| compound | space group | theory | mean atomic volume [Å³ per atom] |
|---|---|---|---|
| CrInMnS4 | #74 | r²SCAN | 20.2 |